At the r2SCAN+rVV10 level, the reaction RuO4 → RuO3* + O* at a full inhibitor layer of acetylacetone (enol) (bound by Hacac → C5H7O2* + ½ H2; 3.4 per nm²), less one molecule per cell, on bare TiN(100) surface (1.78 nm² supercell) (remark: not checked against measurements; from a constrained structure, not a true saddle; its electronic state is in doubt; other bonds change too) shows an ETS relative to the separated reactants of -6.99 eV and an ETS(inhibited) − ETS(uninhibited), each at its best site of -0.01 eV. According to optB88-vdW//r2SCAN+rVV10, the reaction RuCpEt(CO)2 → C9H9O2Ru* + H* (by C-H scission; RuCpEt(CO)2 = dicarbonyl(cyclopentadienyl)(ethyl)ruthenium) at a full inhibitor layer of acetylacetone (enol) (bound by Hacac → C5H7O2* + ½ H2; 2.5 per nm²) on clean ruthenium (0001) surface (1.57 nm² supercell) (remark: not checked against measurements; the inhibitors move aside, over an unknown barrier) has an ETS relative to the separated reactants of 0.35 eV, a ΔE‡ (from the adsorbed state) of 1.29 eV, an ETS(inhibited) − ETS(uninhibited), each at its best site of 2.58 eV and a final-state energy with products adsorbed, relative to reactants at infinite separation of -0.15 eV. At the optB88-vdW//r2SCAN+rVV10 level, the reaction O-[C3H9Si]* + HfCp2Me2 → O-Hf(C5H5)2Me* + [C3H9Si]Me (HfCp2Me2 = bis(cyclopentadienyl)dimethylhafnium) at a full inhibitor layer of (dimethylamino)trimethylsilane (bound by SiMe3(NMe2) + H* → SiC3H9* + C2H7N; 2.5 per nm²), less one molecule per cell, on amorphous HfO₂ surface with an OH density of 6.7 nm⁻² (1.19 nm² supercell) (remark: not checked against measurements; a higher saddle may lie on the way; an unconfirmed saddle; one patch of a glass that a learned potential made) shows an ETS relative to the separated reactants of 2.16 eV and a ΔE‡ (from the adsorbed state) of 3.44 eV. At the optB88-vdW//r2SCAN+rVV10 level, the reaction MoCl5 → MoCl4* + Cl* at a full inhibitor layer of hexafluoroacetylacetone (enol) (bound by Hhfac + OH* → C5HO2F6* + H2O; 2.7 per nm²) on amorphous Al₂O₃ surface with an OH density of 7.2 nm⁻² (1.11 nm² supercell) (remark: not checked against measurements; an unconfirmed saddle; one patch of a glass that a learned potential made; the slab has a lower form) shows an ETS relative to the separated reactants of 1.38 eV, a ΔE‡ (from the adsorbed state) of 2.03 eV and an ETS(inhibited) − ETS(uninhibited), each at its best site of 2.96 eV. At the rev-vdW-DF2//r2SCAN+rVV10 level, the reaction O-H* + Al(iBu)3 → O-Al(iBu)2* + isobutane (Al(iBu)3 = triisobutylaluminium) on methylated a-SiO₂ slab modeling SiOCH, bearing 2.8 Si-CH₃ groups and 1.4 OH groups per nm² (1.45 nm² supercell) (remark: r2SCAN+rVV10 missed its lab check on barriers; one patch of a glass that a learned potential made; the slab may have a lower form) shows an ETS relative to the separated reactants of -0.89 eV. At the rev-vdW-DF2//r2SCAN+rVV10 level, the reaction [C7H5O2]* + Ru(tmm)(CO)3 → [C7H5O2]Ru(tmm)(CO)2* + CO (Ru(tmm)(CO)3 = tricarbonyl(trimethylenemethane)ruthenium) at a full inhibitor layer of benzoic acid (bound by PhCOOH + NH2* → C7H5O2* + NH3; 4.3 per nm²) on amorphous Si₃N₄ film surface with NH₂ and NH site densities of 4.3 and 4.3 nm⁻², respectively (1.16 nm² supercell) (remark: not checked against measurements; from a constrained structure, not a true saddle; its edge-sharing tetrahedra may be unusually reactive; one patch of a glass that a learned potential made; the slab has a lower form) shows an ETS relative to the separated reactants of 5.15 eV and a ΔE‡ (from the adsorbed state) of 5.60 eV. At the rev-vdW-DF2//r2SCAN+rVV10 level, the reaction [C2H3O2]* + Ru(EtCp)2 → EtCp* + [C2H3O2]Ru(EtCp)* (Ru(EtCp)2 = bis(ethylcyclopentadienyl)ruthenium) at a full inhibitor layer of acetic acid (bound by AcOH → C2H3O2* + ½ H2; 6.8 per nm²) on bare Co(0001) (1.47 nm² cell) (remark: not checked against measurements; a surface atom is drawn up, over an unknown barrier; from a constrained structure, not a true saddle) shows an ETS relative to the separated reactants of 5.95 eV and a ΔE‡ (from the adsorbed state) of 6.53 eV. According to r2SCAN on r2SCAN+rVV10 geometries, the reaction Si-O + HCl → Si-Cl + H-O of one molecule with one Si-O bond in methyl-terminated OSG (SiCOH) with Me/Si ≈ 0.67 (Si₂₇C₁₈O₄₅H₅₄ cell) (scission of a representative 1.62 Å bond, with 3 O and 1 C around the attacked silicon and 2 Si subtending 150° at the leaving oxygen) (remark: barely checked against measurements; the glass is a bond-switching model; probably about 0.2 eV too low, to judge by coupled cluster on molecules) has a ΔE‡ (relative to the separated gas molecule and glass) of 1.54 eV and an activation energy relative to the molecule's lowest-energy state next to the bond of 1.72 eV. At the optB88-vdW//r2SCAN+rVV10 level, the reaction HfCp(NMe2)3 → C11H22HfN3* + H* (by C-H scission; HfCp(NMe2)3 = (cyclopentadienyl)tris(dimethylamido)hafnium) at a full inhibitor layer of diethyl sulfide (bound by Et2S → C2H5S* + C2H5*; 2.7 per nm²) on clean tungsten (110) surface (1.48 nm² supercell) (remark: not checked against measurements; the inhibitors move aside, over an unknown barrier) shows an ETS relative to the separated reactants of 0.71 eV, a ΔE‡ (from the adsorbed state) of 1.65 eV, an ETS(inhibited) − ETS(uninhibited), each at its best site of 3.23 eV and a final-state energy with products adsorbed, relative to reactants at infinite separation of 0.43 eV. At the rev-vdW-DF2//r2SCAN+rVV10 level, the reaction Hf(NMe2)4 → Hf(NMe2)3* + NMe2* (Hf(NMe2)4 = tetrakis(dimethylamido)hafnium) at a full inhibitor layer of aniline (bound by aniline + OH* → C6H6N* + H2O; 4.2 per nm²) on Cu2O(100) with 5.6 bridging OH per nm² (a model of copper's native oxide) (1.43 nm² cell) (remark: not checked against measurements; from a constrained structure, not a true saddle) shows an ETS relative to the separated reactants of 4.89 eV and a ΔE‡ (from the adsorbed state) of 5.51 eV. According to rev-vdW-DF2//r2SCAN+rVV10, the reaction O-H* + Mo(NtBu)2(NMe2)2 → O-Mo(NtBu)(NHtBu)(NMe2)2* (Mo(NtBu)2(NMe2)2 = bis(tert-butylimido)bis(dimethylamido)molybdenum) on amorphous MoO₃ slab with a surface OH density of 4.1 per nm², modeling the native oxide on molybdenum (1.46 nm² supercell) (remark: r2SCAN+rVV10 missed its lab check on barriers; a lower path may exist; one patch of a glass that a learned potential made) has an ETS relative to the separated reactants of -0.95 eV. At the HSE06-D3(BJ)//r2SCAN+rVV10 level, the reaction O-H* + HfCl4 → O-HfCl3* + HCl at a full inhibitor layer of 3-hexyne (bound by hexyne + H* → C6H11*; 2.7 per nm²), less one molecule per cell, on amorphous TiO₂ surface with an OH density of 4.1 nm⁻² (1.46 nm² supercell) (remark: not checked against measurements; an unconfirmed saddle; one patch of a glass that a learned potential made) shows an ETS relative to the separated reactants of -1.35 eV, a ΔE‡ (from the adsorbed state) of 1.07 eV and an ETS(inhibited) − ETS(uninhibited), each at its best site of 0.32 eV. At the PBE0-D3(BJ) on r2SCAN+rVV10 geometries level, the reaction Si-N + NH3 → Si-NH2 + H-N of one molecule with one Si-N bond in glassy Si₂N₂O (for one 1.76 Å bond between the attacked Si (bound to 2 O, 2 N) and the leaving N (bound to 3 Si, at 116° and 130° to the bond), selected for a low-energy transition state) (remark: barely checked against measurements; a learned potential made the glass; probably about 0.2 eV too low, to judge by coupled cluster on molecules) shows a ΔE‡ (relative to the separated gas molecule and glass) of 0.25 eV and an activation energy relative to the molecule's lowest-energy state next to the bond of 0.56 eV. At the r2SCAN+rVV10 level, the reaction Ru(tmm)(CO)3 → Ru(tmm)(CO)2* + CO* (Ru(tmm)(CO)3 = tricarbonyl(trimethylenemethane)ruthenium) at a full inhibitor layer of trimethoxy(propyl)silane (bound by Si(nPr)(OMe)3 → SiC6H15O3* + ½ H2; 1.8 per nm²), less one molecule per cell, on clean platinum (111) surface (1.67 nm² supercell) (remark: not checked against measurements) shows an ETS relative to the separated reactants of -3.43 eV, a ΔE‡ (from the adsorbed state) of 0.30 eV, an ETS(inhibited) − ETS(uninhibited), each at its best site of 0.27 eV and a final-state energy with products adsorbed, relative to reactants at infinite separation of -3.68 eV. According to rev-vdW-DF2//r2SCAN+rVV10, the reaction O-H* + SiMe3(NMe2) → O-SiMe3* + HNMe2 (first ligand exchange) on hydroxylated wurtzite ZnO(0001), with 5.6 bridging OH per nm² (1.08 nm² cell) (remark: r2SCAN+rVV10 missed its lab check on barriers; a higher saddle may lie on the way; the polar slab has an unscreened field) has an ETS relative to separated reactants of 0.21 eV and a reverse activation barrier measured from the adsorbed final state of 1.50 eV. At the rev-vdW-DF2//r2SCAN+rVV10 level, the reaction [C6H5N]H* + Hf(NMe2)4 → [C6H5N]Hf(NMe2)3* + HNMe2 (Hf(NMe2)4 = tetrakis(dimethylamido)hafnium) at a full inhibitor layer of aniline (bound by aniline → C6H6N* + H*; 4.5 per nm²), less one molecule per cell, on pristine C54-TiSi₂(001) (1.57 nm² supercell) (remark: not checked against measurements; other bonds change too; the slab has a lower form) shows an ETS relative to the separated reactants of 0.85 eV, a final-state energy with products adsorbed, relative to reactants at infinite separation of 0.86 eV and an E(separated products) − E(separated reactants) of 1.03 eV. At the rev-vdW-DF2//r2SCAN+rVV10 level, the reaction [C5H7O2]* + Ru(tmm)(CO)3 → [C5H7O2]Ru(tmm)(CO)2* + CO (Ru(tmm)(CO)3 = tricarbonyl(trimethylenemethane)ruthenium) at a full inhibitor layer of acetylacetone (enol) (bound by Hacac + OH* → C5H7O2* + H2O; 2.8 per nm²), less one molecule per cell, on Co native oxide surface model: wurtzite CoO(0001), 5.7 OH/nm², all bridging (1.40 nm² supercell) (remark: not checked against measurements; a higher saddle may lie on the way; this method nearly closes the oxide's gap) shows an ETS relative to the separated reactants of 2.15 eV and a ΔE‡ (from the adsorbed state) of 2.63 eV.